Simulation summary

At the r²SCAN level, the (0001) B4Hg3Ti3 surface (P-3m1) shows a surface formation energy of 0.70 J m-2.

According to r²SCAN, the (001) Hf2N3Ta4 surface (P4_2/mnm) has a surface formation energy of 2.57 J m-2.

According to r²SCAN, the (10-11) surface of Ni3InSn (R-3m) (no spin) has a surface formation energy of 1.26 J m-2.

At the r²SCAN level, the (100) BeGa2P4Sn surface (I-4) shows a surface formation energy of 1.08 J m-2.